DFT results

| Crystal | Space group | Method | Result |
|---|---|---|---|
| SrSbAsO6 | P312 | SevenNet-0 (machine-learned potential) | modulus of rigidity (Hill average) 46.40 GPa; aggregate Young's modulus Y (VRH) 120.2 GPa; second-order elastic constant C11 218.4 GPa; second-order elastic constant C12 96.60 GPa; second-order elastic constant C13 51.38 GPa; second-order elastic constant C33 111.5 GPa |
| ordered CsLaZn0.5Cd0.5Te3 | Amm2 | SevenNet-l3i5 (machine-learned potential) | modulus of rigidity (Hill average) 6.39 GPa; aggregate Young's modulus Y (VRH) 16.64 GPa; maximum phonon frequency at Γ (simulation cell) 156.7 1/cm; excess enthalpy over a mechanical mixture of Cmcm CsLaCdTe3 and Cmcm CsLaZnTe3 0.760 meV per atom; ν_VRH 0.302; polycrystalline longitudinal elastic wave velocity v_l 2.122 km/s |
| V2In | I4/mmm | PET-MAD-S 1.6 (machine-learned potential) | modulus of rigidity (Hill average) 64.51 GPa; aggregate Young's modulus Y (VRH) 168.1 GPa; second-order elastic constant C11 189.9 GPa; second-order elastic constant C12 133.3 GPa; second-order elastic constant C13 110.1 GPa; second-order elastic constant C33 193.8 GPa |
| TiSi2C3 | P6_3mc | PET-MAD-S 1.6 (machine-learned potential) | modulus of rigidity (Hill average) 120.6 GPa; aggregate Young's modulus Y (VRH) 299.8 GPa; second-order elastic constant C11 412.0 GPa; second-order elastic constant C12 106.0 GPa; second-order elastic constant C13 72.22 GPa; second-order elastic constant C33 424.1 GPa |